Q: What does rev-vdW-DF2//r2SCAN+rVV10 give for the etch step (*Si)2(*SiH)SiH + Cl2(g) → (*Si)2SiHCl + *SiHCl (Cl2 breaking the Si-Si dimer bond) on Si(100)-(2×1), with one H on each dimer atom (1.18 nm² cell) (remark: not checked against measurements)?
A: The adsorption energy before reaction (negative if bound) is -0.20 eV and the reaction energy (from the separated reactants to the product) is -3.24 eV.

Task: estimate the HSE06-D3(BJ)//r2SCAN+rVV10 with a ωB97M-V cluster correction result for the etch step (*O)GeF3 + H2O(g) → *OH + GeF3(OH)(g) (H2O breaking the last Ge-O back bond; once the site has reacted with 2 HF; Ge in place of the reacting Si atom; the site also has a dative bond to *OH) on (101) surface of α-cristobalite SiO2 with a single-silanol density of 4.9 nm⁻² (1.63 nm² surface cell) (remark: not checked against measurements).
Answer: adsorption energy before reaction (negative if bound) -0.84 eV, reaction energy (from the separated reactants to the separated products) 0.26 eV, reaction energy (from the separated reactants to the adsorbed products, before desorption) -0.62 eV and desorption energy of the gaseous product 0.88 eV